Compound & Functional & Result \\
\hline
Cu in place of one Nb atom 0.7 Å below the Si-terminated NbSi2(10-12) surface & rev-vdW-DF2 & Cu height above the topmost atoms of the clean surface -1.00 Å; shift of Cu from its lattice site 0.25 Å; shortest Cu–Si distance 2.40 Å; Bader charge on Cu -0.10 e; Δr$_{max}$ (host atoms) 0.88 Å \\
Cu in place of one Ru atom 0.8 Å below the stepped Ru(10-15) surface & rev-vdW-DF2 & Cu height above the topmost atoms of the clean surface -0.64 Å; shift of Cu from its lattice site 0.16 Å; shortest Cu–Ru distance 2.65 Å; Bader charge on Cu 0.04 e; Δr$_{max}$ (host atoms) 0.04 Å \\
Cu_Co defect 3.0 Å beneath the Co/Si-terminated (100) surface of CoSi & rev-vdW-DF2 & Cu height above the topmost atoms of the clean surface -2.98 Å; shift of Cu from its lattice site 0.09 Å; shortest Cu–Si distance 2.40 Å; shortest Cu–Co distance 2.61 Å; Bader charge on Cu -0.12 e; Δr$_{max}$ (host atoms) 0.20 Å \\
Cu-doped Rh(111) (one substitutional dopant, site 4.3 Å below the surface) & rev-vdW-DF2 & Cu height above the topmost atoms of the clean surface -4.35 Å; shift of Cu from its lattice site 0.02 Å; shortest Cu–Rh distance 2.69 Å; Bader charge on Cu 0.21 e; Δr$_{max}$ (host atoms) 0.01 Å \\